First-principles data

[r2SCAN] Hf1 O4 Zr1 in #7, substitutional Ag on the Hf site (AgHf), polar orthorhombic phase, Hf and Zr in alternate (001) planes, charge -1 (remark: such values missed their lab check, which had only other elements): Hf 4f binding energy shift relative to defect-free bulk in the initial-state approximation (single atom 3.7 Å from the defect centre) = -0.32 eV
[r2SCAN] monoclinic HfO2 in P21/c, Al on Hf's site next to interstitial Cu, charge +2 (remark: such values missed their lab check, which had only other elements): Hf 4f binding energy shift relative to defect-free bulk in the initial-state approximation (single atom 3.2 Å from the defect centre) = 0.37 eV, Hf 4f binding energy shift relative to defect-free bulk in the initial-state approximation (single atom 3.3 Å from the defect centre) = 0.72 eV, Hf 4f binding energy shift relative to defect-free bulk in the initial-state approximation (single atom 3.6 Å from the defect centre) = 0.58 eV, Hf 4f binding energy shift relative to defect-free bulk in the initial-state approximation (single atom 3.9 Å from the defect centre) = 0.58 eV, Hf 4f binding energy shift relative to defect-free bulk in the initial-state approximation (single atom 4.3 Å from the defect centre) = 0.26 eV